DFT results

| crystal | symmetry | theory | refractive index n (λ → ∞) | ε$_{inf}$ | refractive index at a wavelength of 589 nm | Δn (long-wavelength limit) | birefringence Δn at 589 nm | ν$_{d}$ |
|---|---|---|---|---|---|---|---|---|
| Sr$_{3}$Cr(BO$_{3}$)$_{3}$ | R-3, No. 148 | r2SCAN+U shifted to the HSE06 gap | 1.76 | 3.10 | 1.78 | 0.028 | 0.032 | 54 |